1. ScRuFe2C (space group P4/mmm), neutral Fe vacancy, 30-atom cell, from the pure elements: hybrid DFT (HSE06) (remark: doubtful: it includes the strain energy of another functional's geometry) defect formation enthalpy ΔHf 0.88 eV